Simulation summary

We ran r²SCAN+D3(BJ) on C2N2Te3 [Pnma] (+1.2% biaxial strain in the (100) plane) and found that its electron effective mass is 0.63 m_e.